DFT results

| Formula | Case | Theory | Remark | Result |
|---|---|---|---|---|
| regular Hf-O bond near the interface of HfO2/nitrided SiO2 on Si(001) | 1.1 Å into the amorphous SiO2 from interface 2, the first interface of SiO2 with HfO2, total charge 0, reaction: Hf-O + H2 → Hf-H + H-O | RPBE | one path at one site in one model; the bonds that change differ from those named; an end point may not be fully relaxed; not checked against measurements | energy barrier from the initial state to the transition state 2.55 eV; activation energy of the reverse reaction 0.67 eV; reaction energy (negative = exothermic) 1.88 eV |
| a Si dangling bond (backed by two O and one Si) near the interface of SiO2 on Si(001) (model 2) | 0.9 Å into the amorphous SiO2 from interface 1, total charge 0, reaction: Si• + HF → Si-F + H | RPBE | one path at one site in one model; a route with other bond changes is lower; the released atom ends up bonded, not free; an end point may not be fully relaxed; more than one step, with one saddle converged; not checked against measurements | energy barrier from the initial state to the transition state 0.85 eV |
| Si dangling bond back-bonded to three C atoms near the SiO₂/4H-SiC(112̄0) interface | 0.8 Å into the 4H-SiC from interface 2, total charge 0, reaction: Si• + H2 → Si-H + H | r²SCAN+rVV10 | one path at one site in one model; the H2 is bound to the site; the same calculation in HSE06 missed its lab check | energy barrier from the initial state to the transition state 0.09 eV; activation energy of the reverse reaction 0.05 eV; reaction energy (negative = exothermic) 0.04 eV |
| a Si dangling bond (backed by three O) near the interface of SiO2 on Si0.75Ge0.25(001) strained to Si | 3.6 Å into the amorphous SiO2 from interface 2, total charge 0, reaction: Si-H → bare Si + H on a nearby anion | DFT-r2SCAN | one path at one site in one model; the same calculation in HSE06 missed its lab check | energy barrier from the initial state to the transition state 3.72 eV; activation energy of the reverse reaction 1.15 eV; reaction energy (negative = exothermic) 2.57 eV |
| Si dangling bond back-bonded to three N atoms near the interface of Si₃N₄ on the polar faces of Al₀.₂₅Ga₀.₇₅N | 1.0 Å into the amorphous Si3N4 from interface 2, the N face, (000-1), of Al0.25Ga0.75N against Si3N4, total charge 0, reaction: Si• + H2O → Si-OH + H | HISS | one path at one site in one model; the released atom ends up bonded, not free; not checked against measurements | energy barrier from the initial state to the transition state 1.32 eV; activation energy of the reverse reaction 0.93 eV; reaction energy (negative = exothermic) 0.39 eV |
| nitrogen vacancy near the Al₂SiO₅/GaN(0001) interface | 1.5 Å into the GaN from interface 1, the Ga face, (0001), of GaN against Al2SiO5, total charge +1, reaction: the N vacancy + H2 → 2 H on its cations | HISS | one path at one site in one model; not checked against measurements | energy barrier from the initial state to the transition state 0.38 eV; activation energy of the reverse reaction 1.87 eV; reaction energy (negative = exothermic) -1.48 eV |
| Si dangling bond back-bonded to one Ge, one O and one Si near the interface of HfO₂/SiO₂ on Si₀.₇₅Ge₀.₂₅(001) pseudomorphically strained to Si | 0.6 Å into the Si0.75Ge0.25 from interface 1, the upper (001) face of Si0.75Ge0.25 against SiO2, total charge 0, reaction: Si-H → bare Si + H in a nearby bond | RPBE | one path at one site in one model; the same calculation in HSE06 missed its lab check | energy barrier from the initial state to the transition state 2.94 eV; activation energy of the reverse reaction 0.77 eV; reaction energy (negative = exothermic) 2.18 eV |
| O vacancy close to the Si(001)/Si₄O₅N₂ interface | 0.3 Å into the amorphous Si4O5N2 from interface 1, total charge 0, reaction: Si-Si + NH3 → Si-NH2 + H-Si | DFT-r2SCAN | one path at one site in one model; an end point may not be fully relaxed; more than one step, with one saddle converged; not checked against measurements | energy barrier from the initial state to the transition state 2.04 eV; activation energy of the reverse reaction 2.74 eV |
| oxygen vacancy near the a-SiO₂/a-InGaZnO₄ interface (model 2) | 2.3 Å into the amorphous InGaZnO4 from interface 1, total charge +1, reaction: H in the O vacancy → the vacancy + H on a nearby anion | HISS | one path at one site in one model; may include a change elsewhere in the stack; not checked against measurements | energy barrier from the initial state to the transition state 1.72 eV |
| defect-free O site near the all-amorphous interface of HfO₂ on InGa₃Zn₂O₈ | 4.0 Å into the amorphous InGa3Zn2O8 from interface 2, total charge +1, reaction: O-H → H on another O, sought towards the channel's middle | DFT-r2SCAN | one path at one site in one model; may include a change elsewhere in the stack; not checked against measurements | energy barrier from the initial state to the transition state 1.08 eV |
| O vacancy near the interface of the (001) face of monoclinic HfO₂ on amorphous SiO₂ | 0.6 Å into the amorphous SiO2 from interface 1, total charge +1, reaction: H in the O vacancy → the vacancy + H on a nearby anion | HISS | one path at one site in one model; not checked against measurements | energy barrier from the initial state to the transition state 2.33 eV; activation energy of the reverse reaction 0.96 eV; reaction energy (negative = exothermic) 1.37 eV |
| N-Si2Ga dangling bond near the polar GaN/Si₃N₄ interfaces | 1.3 Å into the amorphous Si3N4 from interface 1, the Ga face, (0001), of GaN against Si3N4, total charge 0, reaction: N• + H2 → N-H + H | r²SCAN+rVV10 | one path at one site in one model; the start was held apart, and is no minimum; the H2 is bound to the site; the released atom ends up bonded, not free; a doubtful saddle; no saddle lies above both ends; not checked against measurements | energy barrier from the initial state to the transition state 0.00 eV |